{"compound": "cubic RbHgF3(100)/cubic RbCaF3(100)", "method": "r2SCAN+rVV10", "interfacial work of separation [J/m^2]": 0.996, "minimum interfacial distance [Å]": 2.21, "interface dipole potential step ΔV [eV]": 0.306}
{"compound": "ZrSe2 on PbI2", "method": "r2SCAN+rVV10 with HSE06 band edges", "remark": "this method failed a lab check: barrier for holes", "Ev(bottom layer) - Ev(top layer) [eV]": -0.809}